{"formula": "Sn4Ge6S2Te7Se", "sg": "Pm, #6", "xc": "optB86b-vdW", "enthalpy of formation [eV atom⁻¹]": -0.3}
{"formula": "MgZn7SSe7", "sg": "Cm", "xc": "r2SCAN", "calculated widest gap in the density of states around EF [eV]": 2.082, "calculated energy separation between the highest filled and lowest empty states [eV]": 2.082}
{"formula": "hafnium tantalum telluride HfTa2Te6", "sg": "C2/m, #12", "xc": "HSE06+D3(BJ)", "electronic DOS in a window of about ±0.2 eV centered on the Fermi energy [states/eV per atom]": 0.416}
{"formula": "(100) intermetallic Ta5Au surface", "sg": "Cmmm, #65", "case": "3.4-Å-thick slab", "xc": "r2SCAN", "average nearest-neighbor distance ⟨dNN⟩ [Å]": 2.538, "geometric slab thickness excluding atomic radii [Å]": 2.281, "smallest interatomic separation [Å]": 2.429}
{"formula": "intermetallic NbIr", "sg": "Pmma, #51", "case": "Hf-on-Nb substitution (Hf_Nb) (site 1 of 2), site fraction 1/12", "xc": "HSEsol", "electronic DOS in a window of about ±0.4 eV centered on the Fermi energy [states/eV per atom]": 0.669}
{"formula": "intermetallic FeRh2In", "sg": "Fm-3m, #225", "case": "Ag-on-Rh substitution (Ag_Rh), site fraction 1/16", "xc": "r2SCAN", "lattice parameter a [Å]": 6.226, "avg. dopant–NN distance (8 neighbors) [Å]": 2.732, "volumetric strain based on volume per atom [%]": 0.951}
{"formula": "thallium gold selenide TlAuSe", "sg": "C2/m, #12", "case": "P-on-Se substitution (P_Se), site fraction 1/12", "xc": "WC", "electronic DOS in a window of about ±0.4 eV centered on the Fermi energy [states/eV per atom]": 0.186}
{"formula": "rubidium silver vanadium selenide Rb2AgVSe4", "sg": "Fddd, #70", "case": "(100) face, 7.4-Å-thick slab", "xc": "r2SCAN", "average nearest-neighbor distance ⟨dNN⟩ [Å]": 2.637, "geometric slab thickness excluding atomic radii [Å]": 7.167, "smallest interatomic separation [Å]": 2.248}
{"formula": "intermetallic Sc3Zn4Al2", "sg": "C2/m, #12", "xc": "TM", "remark": "doubtful: it includes the strain energy of another functional's geometry", "enthalpy of formation [eV atom⁻¹]": -0.4}
{"formula": "half-Heusler RuZrSb", "xc": "HSE06", "calculated E_gap [eV]": 0.0}
{"formula": "(110) intermetallic Sc4AgCu surface", "sg": "P4/mmm, #123", "case": "4.6-Å-thick slab", "xc": "r2SCAN+D3(BJ)", "surface energy σ [J m-2]": 1.4}
{"formula": "4Hc-TaSe2", "case": "Hf-on-Ta substitution (Hf_Ta) (site 1 of 2), site fraction 1/16", "xc": "HSEsol", "remark": "doubtful: the cells may differ in a second way, such as a distortion that only some of them made, so their differences needn't come from the stated change", "electronic DOS in a window of about ±0.4 eV centered on the Fermi energy [states/eV per atom]": 0.411}